DFT results

LiMgCl<sub>2</sub>Br in P2<sub>1</sub>/m, #11, (100) surface plane, 12.5 Å thin film; HSE; mean distance to the nearest neighbour: 2.492 Å; distance between the film's outermost nuclei: 12.26 Å; shortest distance between two atoms: 2.396 Å
TaIrSi in Pnma, #62, (001) surface plane, 7.3 Å thin film; r²SCAN+D3(BJ); surface energy: 3.47 J/m²